r2SCAN predicts that monoclinic Ca6CuIn3 (No. 11) has a resistivity times mean free path along worst axis of 99.2 ×10⁻¹⁶ Ω m².

r2SCAN predicts that hexagonal LaRu2Zn3 (No. 191) has a resistivity times mean free path along worst axis of 25.9 ×10⁻¹⁶ Ω m².

r2SCAN gives ScPt (Cmcm) a resistivity times mean free path along worst axis of 19.8 ×10⁻¹⁶ Ω m².

r2SCAN predicts that orthorhombic YbNiSi2 (No. 63) has a resistivity times mean free path along worst axis of 20.8 ×10⁻¹⁶ Ω m².

r2SCAN gives tetragonal EuMnOsP2 (No. 119) a resistivity times mean free path along worst axis of 41.0 ×10⁻¹⁶ Ω m².

r2SCAN gives tetragonal Pd15CuZn4 (No. 123) a resistivity times mean free path along worst axis of 8.36 ×10⁻¹⁶ Ω m².

r2SCAN gives monoclinic La3NiPd2 (No. 11) a resistivity times mean free path along worst axis of 27.4 ×10⁻¹⁶ Ω m².

r2SCAN predicts that tetragonal TaCoAu2 (No. 99) has a resistivity times mean free path along worst axis of 23.0 ×10⁻¹⁶ Ω m².